First-principles data

crystal; symmetry; system; theory; remark; result
Rh3Te4; C2/m; (20-1) surface; RPBE; -; "RPBE adsorption energy of H 0.24 eV; OOH adsorption energy (RPBE) 4.098 eV; difference in adsorption energy (H minus OOH) calculated with the RPBE functional -3.86 eV"
Ta₂Mo₃; I4/mmm; -; RPBE; -; "RPBE adsorption energy of H -0.724 eV; CO adsorption energy (RPBE) -1.66 eV; difference in adsorption energy (H minus CO) calculated with the RPBE functional 0.93 eV"
Nb₁₀C₇(151); C2/m; -; RPBE; -; RPBE adsorption energy of H -0.967 eV
stannite-type Cu₂HgGeTe₄(102); -; -; RPBE; -; "RPBE adsorption energy of H -0.24 eV; CO adsorption energy (RPBE) -0.46 eV; difference in adsorption energy (H minus CO) calculated with the RPBE functional 0.22 eV"
LiMg₂Ga(110); Fm3̄m; -; RPBE; -; RPBE adsorption energy of H -0.28 eV
Zr₂Ni₃Al₅(101̄1); R3m; slab: large; RPBE; -; "RPBE adsorption energy of H -0.66 eV; CO adsorption energy (RPBE) -2.02 eV; difference in adsorption energy (H minus CO) calculated with the RPBE functional 1.36 eV"
Pd₈Au₂Tl; C2/m; -; RPBE; -; "RPBE adsorption energy of H -0.49 eV; RPBE adsorption energy of S -1.268 eV; ΔE_H* − ΔE_S* (RPBE) 0.78 eV"
SrCu₂Sn₂(401̄); C2/m; -; RPBE; relaxed again to a volume 9% larger than its try's; "RPBE adsorption energy of H 0.23 eV; RPBE adsorption energy of S -1.24 eV; ΔE_H* − ΔE_S* (RPBE) 1.47 eV"
HfZr₂O; Pnna; -; RPBE; -; RPBE adsorption energy of H -1.087 eV
Cu₈Au(301); I4/mmm; -; RPBE; -; "RPBE adsorption energy of H -0.15 eV; OH adsorption energy (RPBE) 0.21 eV; difference in adsorption energy (H minus OH) calculated with the RPBE functional -0.36 eV"
XA-type Fe₂CoSi(110); -; -; RPBE; -; "RPBE adsorption energy of H -0.674 eV; CO adsorption energy (RPBE) -1.74 eV; difference in adsorption energy (H minus CO) calculated with the RPBE functional 1.07 eV"
ZnAlAsSe(112̄0); R3m; -; RPBE; relaxed again to a volume 10% larger than its try's; RPBE adsorption energy of H 0.69 eV